Computed values

HSE06 on r2SCAN geometries run on indium gallium oxide (amorphous, 1 In per 2 Ga), O atom (bonded to 2 In and 2 Ga at 1.85 to 2.62 Å), sample 3, generated by quenching, no defect introduced (remark: such values missed their lab check; a learned potential made the glass) finished: ¹⁷O NMR quadrupolar coupling parameter C_Q = 4.83 MHz